| Crystal | System | Theory | Remark | Relative enthalpy at 298 K (vs. separated reactants) [kJ/mol] |
|---|---|---|---|---|
| reactant complex of the gas-phase reaction Al(CH3CH(CH3)O)(CH3)2 + SiH(OSiH3)3 → Al(Si(OSiH3)3)(CH3CH(CH3)O)(CH3) + CH4 | singlet; second reactant: a molecular model of a hydride; surface modeled: silica | r2SCAN-D4//ωB97X-D3(BJ) | not checked against measurements | -95.0 |
| product complex of the gas-phase protolysis Pt(MeCp)(CH3)3 + HI → Pt(CH3)3I + MeCpH | singlet; MeCpH: 1-methylcyclopentadiene | ωB97M-V//ωB97X-D3(BJ) | not checked against measurements | -53.4 |
| association complex formed by WF$_6$ and Al(C$_2$H$_5$)$_3$ in the gas phase before they exchange ligands to yield W(C$_2$H$_5$)F$_5$ and Al(C$_2$H$_5$)$_2$F | spin singlet | PBE0-D3(BJ)//ωB97X-D3(BJ) | not checked against measurements | -19.2 |
| reactant complex of the gas-phase protolysis MoO2Cl2 + (CH3)3CNH2 → MoO2((CH3)3CNH)Cl + HCl | spin singlet | PW6B95-D3(BJ)//ωB97X-D3(BJ) | not checked against measurements | -81.2 |